According to r²SCAN with semicore states, an O atom (bonded to 3 In and 1 Ga at 2.09 to 2.32 Å) in a-In-Ga-O (cation ratio In:Ga = 2:1) (defect-free, quenched sample 2) (remark: such values missed their lab check; a learned potential made the glass) has a nuclear quadrupole coupling constant C_Q of ¹⁷O of 1.37 MHz. According to r2SCAN meta-GGA, a Ga atom (bonded to 4 O; 3.82 Å from the defect) at interstitial H (charge -1; as a hydroxyl; nearest metals Ga at 2.4 Å, Zn at 2.4 Å, Ga at 2.7 Å, Ga at 2.9 Å and Ga at 2.9 Å) in a-Ga-Zn-O (cation ratio Ga:Zn = 2:1) (remark: not checked against measurements; a learned potential made the glass; metals trap two of the electrons, and in HSE06 such forms are almost never as stable as charge +1; includes a lasting rearrangement of the glass; without the cell's charged background, about 0.2 eV higher per unit of positive charge; with the core hole its sign may differ) has an initial-state Ga 1s core-level shift (CLS) from the mean Ga binding energy in the defect-free film of -0.41 eV and a change in the atom's initial-state Ga 1s binding energy on introducing the defect of -0.15 eV.